Simulation summary

Calculations on C3H5N3O8 in No. 36 (under 4 GPa) with HISS yield a calculated band gap of 6.39 eV.
Calculations on Y2BiO2 in No. 139 (under 2.5 GPa) with HSE06 yield a calculated band gap of 0.00 eV. Measurements on Y2BiO2 (I4/mmm) at ambient pressure find a band gap of 0 eV (a metal, no gap).
Calculations on Rb2LiPF6 in Fm-3m with DD-RSH-CAM yield a calculated band gap of 7.98 eV.
Calculations on FeIr6Cu in No. 123 (uniaxial strain ε = -3.6% along [110]) with HSE06 yield a calculated band gap of 0.00 eV.
With HSE06, we obtain for Co2AgSb4 in No. 166 a calculated band gap of 0.00 eV.
Calculations on C14H12Ag2F6N4O4 in No. 2 with DD-PBE0 yield a calculated band gap of 6.06 eV.
With HSE06+D3, we obtain for Ga4SeS3 in P1 a calculated band gap of 2.43 eV.
Calculations on Er2SbSe in No. 166 with HSE06 yield a calculated band gap of 0.00 eV.